Formula, Space group, Method, Remark, E_form [eV atom⁻¹]
PdSnBi2, Cmmm, PET-OMat-S (machine-learned potential), -, -0.05
In4NiCoCa2, "Amm2, No. 38", LDA, doubtful: it includes the strain energy of another functional's geometry, -0.32
Ge2Pb7C, "R3m, No. 160", optB86b-vdW, -, 0.67
TiMoSi4C6, Pmm2, LDA, -, -0.03
zircon-type yttrium orthovanadate, -, LDA, -, -3.37
CaSrNCl, "R-3m, No. 166", SCAN+rVV10, -, -1.81
GaYO2S, "P4mm, No. 99", PBEsol, -, -2.40
Ag3ScY2O6, "C2/m, No. 12", vdW-DF2, doubtful: it includes the strain energy of another functional's geometry, -2.59
NiCdSrK2S4, "Cm, No. 8", PBEsol, -, -1.03
Cd3BAsO3, "P6_3/mmc, No. 194", PBEsol+D3(BJ), doubtful: it includes the strain energy of another functional's geometry, -1.09
TaWC2, "Pmm2, No. 25", LDA, -, -0.22
Zr2NbN3, P-3m1, HSE06, doubtful: it includes the strain energy of another functional's geometry, -1.58